| Compound | Case | Functional | Remark | Result |
|---|---|---|---|---|
| gaseous WF5(NiPr2)⁺ | doublet, cation of: (diisopropylamido)pentafluorotungsten | ωB97X-D3(BJ) | the ion is at best metastable | Hirshfeld charge on W 1.04 e; lowest Hirshfeld partial charge on any F atom -0.11 e; Hirshfeld charge of the most positive fluorine atom -0.10 e; Hirshfeld fragment charge, NiPr₂ 0.52 e; Hirshfeld spin density on W 0.03; lowest Hirshfeld spin population on a single F atom 0.00 |
| gaseous WCl5(OtBu)⁻ | doublet, anion of: (tert-butoxo)pentachlorotungsten | ωB97X-D3(BJ) | - | Hirshfeld charge on W 0.50 e; lowest Hirshfeld partial charge on any Cl atom -0.29 e; Hirshfeld charge of the most positive chlorine atom -0.24 e; OtBu Hirshfeld charge -0.10 e; Hirshfeld spin density on W 0.78; lowest Hirshfeld spin population on a single Cl atom 0.00 |